Computed values

With hybrid DFT (HSE06), we obtain for Sn4PbSeTe4 (Cm) a hole mass (harmonic mean over directions) of 0.080 m_e and an energy of mixing from Pb5SeTe4 and Sn5SeTe4 in the C2/m structure of -2.683 meV/atom.
With MACE-MPA-0 (machine-learned potential), we obtain for SrGaN (P4/nmm, no. 129) a shear modulus (Hill average) of 23.72 GPa, a Young's modulus (Hill average) of 61.88 GPa, an elastic constant C11 of 87.04 GPa, an elastic constant C12 of 30.40 GPa, an elastic constant C13 of 27.07 GPa and an elastic constant C33 of 138.7 GPa.
Calculations on La2Rh4NiPdB2 (I4/mmm, no. 139) with hybrid DFT (HSE06) yield a computed band gap of 0.00 eV.
Calculations on LiAgCl2 (I-42d, no. 122) with DFT-PBEsol (remark: without LO-TO splitting) yield a highest zone-center phonon of 355 cm-1.
Calculations on MgCdZnS3 (R3m, no. 160) with DFT (r2SCAN) yield a lattice constant a of 3.984 Å, a lattice constant c of 29.46 Å, a density of 3.668 g/cm³, a mean distance to the nearest neighbour of 2.410 Å, a shortest distance from Cd to its first shell of neighbours of 2.508 Å and a longest distance from Cd to its first shell of neighbours of 2.538 Å.
Calculations on CsInH4 (F-43m, no. 216) with SCAN0 yield a computed smallest direct gap of 6.240 eV.
Calculations on CsKBe2Br6 (Cm, no. 8) with DFT-PBEsol yield a mean electronic relative permittivity of 2.980 and a long-wavelength refractive index (mean over directions) of 1.726.
Calculations on Ba2Co3S5 (Cmmm, no. 65) with DFT-PBEsol (remark: not the ground state; doubtful: it relaxed to a cell whose proportions differ from the given one's by over 8%; without LO-TO splitting) yield a highest zone-center phonon of 427 cm-1.
Calculations on CsO4Br (I41/amd) with sX-LDA yield a computed band gap of 6.38 eV.
With DFT (r2SCAN), we obtain for Zn5OSe4 (I-4m2) a volume of 20.0 Å³/atom.
Calculations on MnPd2In (Fm-3m) (at 5 GPa) with LDA (VWN) yield a density of states within about 0.2 eV of the Fermi level of 0.494 states/eV per atom, a mean Fermi velocity of 6.611 10⁵ m/s, a spin polarisation near the Fermi level of -24.18 % and a largest spin moment on one atom of 3.812 μB. In experiments on MnPd2In (cubic, Fm-3m) at ambient pressure, the ordered moment is 4.3 μB (for Mn, 4.2 K).
With DFT (r2SCAN), we obtain for Ca3Nb2O8 (C2/m, no. 12) a volume of 15.0 Å³/atom.
Calculations on SrZnO2 (P4/mmm, no. 123) with SevenNet-l3i5 (machine-learned potential) (remark: without LO-TO splitting) yield a highest zone-center phonon of 456 cm-1.
Calculations on Mg3V2O8 (Cmce, no. 64) with DFT (r2SCAN) yield a lowest optical phonon at the zone centre (negative if imaginary) of 144.1 cm⁻¹, a mean electronic relative permittivity of 3.559 and a long-wavelength refractive index (mean over directions) of 1.887.
With DFT (r2SCAN), we obtain for CsBeBr2Cl (Cmc21, no. 36) a formation energy of -1.78 eV/atom.
Calculations on Ba2AuCu (R3m, no. 160) (uniaxially strained by +2.4% along [1-100], zero transverse strain) with DFT (r2SCAN) (remark: without LO-TO splitting) yield a highest zone-center phonon of 125 cm-1.